First-principles data

a cubic CoSi2(111)/hexagonal BeO(11-20) stack was studied in r²SCAN+rVV10 (remark: this method failed a lab check: work of separation), where its work of separation (WoS) equals 0.590 J/m².
Within r²SCAN, SrMgO2 (strontium magnesium oxide) (space group P3121, trigonal) is found to have a shear modulus of 42 GPa and a tensile modulus of 110 GPa.